Simulation summary

When bulk diffusion of O in Mo is calculated with GGA-PBEsol (remark: the same calculation in r2SCAN missed its lab check; the path in the bulk is nearly flat, and its top is unsure), the migration barrier of interstitial O is 0.07 eV.
We ran rev-vdW-DF2 on O diffusion along the coincidence interface of Mo(110) with two sheets of graphene (matched at 16:22 surface cells, rotated by 6.2°, graphene strained by -0.1% and -2.6%) (remark: the same calculation in r2SCAN missed its lab check; an idealized interface) and found that its O interstitial migration barrier along [-111] is 1.72 eV and its O interstitial migration barrier along [1-12] is 1.72 eV.